Calculated properties

* [Ru(HO₂)(OH)₄(H₂O)]⁻ dissolved in water, octahedral, triplet, ligand bound by 1 O, protonated at O; ligand, in any protonation state: peroxide: B3LYP-D4/C-PCM with 12 explicit outer waters mean bond length from Ru to the ligand's O 1.951 Å, mean bond length from Ru to hydroxide 1.985 Å, mean bond length from Ru to water 2.158 Å, number of hydrogen bonds donated to the outer waters 5, number of hydrogen bonds accepted from the outer waters 10
* [Ru(HO₂)₂(H₂O)₄]⁺(aq), octahedral, doublet, ligand bound by 2 O, protonated at O ×2; ligand, in any protonation state: peroxide: B3LYP-D4/C-PCM with 12 explicit outer waters mean bond length from Ru to the ligand's O 1.935 Å, mean bond length from Ru to water 2.118 Å, number of hydrogen bonds donated to the outer waters 8, number of hydrogen bonds accepted from the outer waters 4